Simulation summary

r2SCAN on HSE06 geometries gives the F–F complex (Fᵢ–F(O)) in alpha-quartz silicon(IV) oxide in P3₂21, trigonal (charge -1, spin 1/2, about C1 symmetry, nucleus: O with 2 Si at 1.59 to 1.69 Å, 3.95 Å from the atom with the most spin) (remark: this charge is never the stable one) a quadrupole coupling eQVzz/h of ¹⁷O of -5.29 MHz and a net spin on the atom (in its Voronoi cell) of 0.009 electrons.